Calculated properties

Q: What does HSE06//r2SCAN+rVV10 give for the removal of one surface atom as H2O(g) on NH<sub>2</sub>-functionalized reconstructed α-cristobalite SiO<sub>2</sub>(101) after adsorbing 4.9 HF per square nanometre (1.63 nm² cell) (remark: not checked against measurements; an upper bound; the surface is metastable, as it has a lower form)?
A: The removal energy of the most easily removed site found, with surface species providing any ligands is 4.10 eV.

Task: estimate the rev-vdW-DF2//r2SCAN+rVV10 result for the removal of one surface atom as ZrF(g) on initially bare ZrN(100), after replacing 7.2 N per nm² by 3 F each (0.84 nm² cell) (remark: not checked against measurements; a rebuilt layer, which a real surface needn't reach; an upper bound; its electronic state is in doubt).
Answer: removal energy of the most easily removed site found, with surface species providing any ligands 6.47 eV

Q: What does RPBE//r2SCAN+rVV10 give for the removal of one surface atom as PO(g) on bare InP(110) following oxygen adsorption, 2.0 × 10¹⁴ cm⁻² O added (1.47 nm² cell) (remark: not checked against measurements; a rebuilt layer, which a real surface needn't reach; an upper bound)?
A: The removal energy of the most easily removed site found, with surface species providing any ligands is 4.14 eV.

Q: What does HSE06//r2SCAN+rVV10 give for the removal of one surface atom as CF(g) on diamond(100)-(2×1), with one H on each dimer atom, after replacing 4.0 H per nm² by F (1.01 nm² cell) (remark: not checked against measurements; an upper bound)?
A: The removal energy of the most easily removed site found, with surface species providing any ligands is 9.49 eV.

Q: What does r2SCAN+rVV10 give for the removal of one surface atom as AuO(g) on O/Au(111) with 1.1 O atoms nm⁻² adsorbed on the originally clean surface (0.87 nm² cell) (remark: not checked against measurements; an upper bound)?
A: The removal energy of the most easily removed site found, with surface species providing any ligands is 5.02 eV.

Task: estimate the RPBE//r2SCAN+rVV10 result for the removal of one surface atom as AsBr3(g) on initially bare GaAs(110), after adsorbing 11.8 Br per nm² (1.35 nm² cell) (remark: not checked against measurements; a rebuilt layer, which a real surface needn't reach; an upper bound).
Answer: removal energy of the most easily removed site found, with surface species providing any ligands 0.37 eV

Q: What does rev-vdW-DF2//r2SCAN+rVV10 give for the removal of one surface atom as RhBr2(g) on Br/Rh(111) with 12.1 Br atoms nm⁻² adsorbed on the originally clean surface (0.75 nm² cell) (remark: not checked against measurements; a rebuilt layer, which a real surface needn't reach; an upper bound; r2SCAN+rVV10's magnetism here may be an artefact)?
A: The removal energy of the most easily removed site found, with surface species providing any ligands is 3.02 eV.

Task: estimate the RPBE//r2SCAN+rVV10 result for the removal of one surface atom as Pd(g) on initially bare Pd(111), after adsorbing 22.9 F per nm² (0.79 nm² cell) (remark: not checked against measurements; a rebuilt layer, which a real surface needn't reach; an upper bound; its electronic state is in doubt; r2SCAN+rVV10's magnetism here may be an artefact).
Answer: removal energy of the most easily removed site found, with surface species providing any ligands 2.70 eV

Q: What does rev-vdW-DF2//r2SCAN+rVV10 give for the removal of one surface atom as SrBr2(g) on initially bare tetragonal SrTiO3(001), SrO-ended, after adsorbing 5.0 HBr per nm² (1.21 nm² cell) (remark: not checked against measurements; a rebuilt layer, which a real surface needn't reach; an upper bound)?
A: The removal energy of the most easily removed site found, with surface species providing any ligands is 3.44 eV.

Task: estimate the rev-vdW-DF2//r2SCAN+rVV10 result for the removal of one surface atom as GaF3(g) on GaN(0001), with three F for every four top Ga atoms, after replacing 2.9 N per nm² by 3 F each (1.05 nm² cell) (remark: not checked against measurements; a rebuilt layer, which a real surface needn't reach; an upper bound; the polar slab has an unscreened field).
Answer: removal energy of the most easily removed site found, with surface species providing any ligands 1.34 eV

Task: estimate the r2SCAN+rVV10 result for the removal of one surface atom as WBr4(g) on Br/W(110) with 14.2 Br atoms nm⁻² adsorbed on the originally clean surface (0.85 nm² cell) (remark: not checked against measurements; a rebuilt layer, which a real surface needn't reach; an upper bound).
Answer: removal energy of the most easily removed site found, with surface species providing any ligands 0.08 eV

Q: What does r2SCAN+rVV10 give for the removal of one surface atom as H2O(g) on initially clean amorphous HfO<sub>2</sub> after adsorption of 15.1 HCl/nm² (1.20 nm² cell) (remark: not checked against measurements; a rebuilt layer, which a real surface needn't reach; an upper bound; one patch of a glass that a learned potential made)?
A: The removal energy of the most easily removed site found, with surface species providing any ligands is 1.50 eV.